DFT results

Within PBE, Zr6HfGeO16 (C2) is found to have an energy of formation of -3.22 eV/atom.